First-principles data

ordered Ta0.375Nb0.625 (space group P4/mmm), (110) slab, 9.3 Å slab by HSE -> work function Φ 4.77 eV
inverse Heusler CoMn2Ge, Mg dopant on a Mn site (next to 4 Ge and 4 Mn), x_Mg = 6.25% by GGA-PBEsol (remark: doubtful) -> mean density of states in a window of roughly ±0.4 eV centred on EF 0.703 states/eV per atom, degree of spin polarisation around EF 63.87 %, net spin magnetic moment per cell 25 Bohr magnetons, maximum site-projected spin moment 2.782 Bohr magnetons